CoNa3O3 (P-1) by r²SCAN -> ρ 3.08 g/cm3, energy relative to competing phases -10 meV/atom, E_coh 3.85 eV/atom
KAgS (P4/nmm) by r²SCAN -> ρ 4.20 g/cm3, energy relative to competing phases 41 meV/atom, E_coh 2.99 eV/atom
KVCl3 (Pnma) by r²SCAN+U -> ρ 2.58 g/cm3
Zn2CoMnO4 (Pm) by r²SCAN+U+rVV10 -> ρ 5.29 g/cm3, energy relative to competing phases 29 meV/atom
Cu3O2Tl (P-3m1) by r²SCAN -> ρ 7.33 g/cm3, energy relative to competing phases 54 meV/atom, E_coh 3.75 eV/atom
Be4CoSi (F-43m) by GGA-PBE -> ρ 3.99 g/cm3, energy relative to competing phases 14 meV/atom, E_coh 4.28 eV/atom, density of states at the Fermi level 0.29 per eV per atom
HSI (P21) by r²SCAN+D4 -> ρ 3.58 g/cm3, energy relative to competing phases 94 meV/atom
CdMn2Te4 (Fd-3m) by r²SCAN -> ρ 5.90 g/cm3, energy relative to competing phases 47 meV/atom, E_coh 2.83 eV/atom, density of states at the Fermi level 0.42 per eV per atom